Computed values

We ran rev-vdW-DF2//r²SCAN+rVV10 on the reaction Si2H6(g) + Cl* → SiH3* + SiH3Cl(g) (exchange with a surface group; the two bonds swap partners) at a surface Si atom on Cl-terminated Si(001)-(2×1) (2.36 nm² simulation cell) (remark: not checked against measurements) and found that its activation barrier (from the adsorbed state) is 2.27 eV, its transition-state energy (relative to the separated reactants) is 2.05 eV and its reverse barrier (from the adsorbed products) is 2.19 eV.
We ran ωB97M-V//r²SCAN+rVV10 on the reaction PH3 → PH2* + H* (with the H going to the surface's O, opening one of the surface's Si-O bonds) on dried amorphous SiO2, with strained, exposed Si and 1.4 free OH per nm² (1.45 nm² cell) (remark: r2SCAN+rVV10 missed its lab check on barriers; one patch of a glass that a learned potential made; the slab has a lower form) and found that its activation barrier (from the adsorbed state) is 1.13 eV and its transition-state energy (relative to the separated reactants) is 0.57 eV.